First-principles data

Calculations on Mn incorporated on the Cr sublattice (Mn_Cr) in tetragonal Ta₃W₄Cr (space group P4/mmm) (site fraction 1/4) with HSE yield a density of states within about 0.4 eV of the Fermi level of 0.445 states/eV per atom. Calculations on Sn substituting for Pt (next to 6 Te) in Pt2Te3 (space group R-3m) (1 in 16) with GGA-PBEsol yield a density of states within about 0.4 eV of the Fermi level of 0.347 states/eV per atom. Calculations on a neutral As-on-P antisite in AlB3PAs3 (space group Pm) (32-atom cell) with HSE yield a density of states within about 0.4 eV of the Fermi level of 0.006 states/eV per atom. With r²SCAN, we obtain for Al substituting for Zn in MnNi3Zn2 (space group P4/mmm) (1 in 8) a density of states within about 0.4 eV of the Fermi level of 0.422 states/eV per atom, a spin polarisation near the Fermi level of -16.91 %, a net spin moment of the cell of 20.83 μB and a largest spin moment on one atom of 3.783 μB. Calculations on a neutral Al vacancy (8-fold site) in NiRh2Al3 (space group P-3m1) (36-atom cell) with r²SCAN yield a density of states within about 0.4 eV of the Fermi level of 0.479 states/eV per atom. With r2SCAN+SOC, we obtain for neutral H in an interstitial position (Hᵢ) in tetragonal ZrRh₅P (space group P4/mmm) (supercell size: 28 atoms) a density of states within about 0.4 eV of the Fermi level of 0.630 states/eV per atom. Calculations on a neutral La vacancy (site 2 of 2) in La3Rh9B2Ge (space group P-3m1) (30-atom cell) with optB88-vdW yield a density of states within about 0.4 eV of the Fermi level of 0.756 states/eV per atom. With mBEEF, we obtain for Cd incorporated on the W sublattice (Cd_W) in MoPt2-type WPt₂ (site fraction 1/9) a density of states within about 0.4 eV of the Fermi level of 0.533 states/eV per atom.